Simulation summary

polar Pca2₁ phase of HfO2 with 3.12 cat.% Be and compensating vacancies on 1.56% of O sites, Hf31BeO63 SQS (one configuration), (111) film strained biaxially by -2%, collective polarization reversal, anions crossing the cation planes, Pbcm-mediated by HSE06 on r²SCAN+rVV10 geometries => calculated bandgap energy (at the transition state) 4.9 eV
polar orthorhombic (Pca21) HfO2 with Al on 6.25% of the cation sites and H on 3.12% of the anion sites, stress-free, one quasi-random Hf30Al2O62H2 cell, uniform polarization reversal with oxygen crossing the cation planes, through Pbcm by HSE06 on r²SCAN+rVV10 geometries => calculated bandgap energy (at the transition state) 6.0 eV